Computed values

1. RuAl (ruthenium monoaluminide) [Pm-3m, No. 221], Mn dopant on an Al site: r2SCAN meta-GGA (remark: not checked against measurements) E_f − E_f,min for Mn sites, Ru-rich limit bounded by zero native defect formation energy 0.00 eV, E_f − E_f,min for Mn sites, Al-rich limit bounded by zero native defect formation energy 0.82 eV, ΔEf relative to the most stable Mn site (midpoint chemical potentials) 0.00 eV
2. NiAl (nickel monoaluminide) [Pm-3m, No. 221], Mn dopant on an Al site: DFT (PBEsol) (remark: not checked against measurements) E_f − E_f,min for Mn sites, Ni-rich limit bounded by zero native defect formation energy 0.00 eV, E_f − E_f,min for Mn sites, Al-rich limit bounded by zero native defect formation energy 0.87 eV, ΔEf relative to the most stable Mn site (midpoint chemical potentials) 0.00 eV
3. CoSi (cobalt monosilicide) [P2_13, No. 198], Mn dopant on a Co site: RPBE (remark: not checked against measurements; it's magnetic in only some functionals) E_f − E_f,min for Mn sites, Co-rich limit bounded by zero native defect formation energy 1.09 eV, E_f − E_f,min for Mn sites, Si-rich limit bounded by zero native defect formation energy 0.00 eV, ΔEf relative to the most stable Mn site (midpoint chemical potentials) 0.00 eV
4. CoSi2 (cobalt disilicide) [Fm-3m, No. 225], Mn dopant on a Si site: r2SCAN meta-GGA (remark: not checked against measurements; it's magnetic in only some functionals) E_f − E_f,min for Mn sites, Co-rich limit bounded by zero native defect formation energy 1.18 eV, E_f − E_f,min for Mn sites, Si-rich limit bounded by zero native defect formation energy 1.65 eV, ΔEf relative to the most stable Mn site (midpoint chemical potentials) 1.42 eV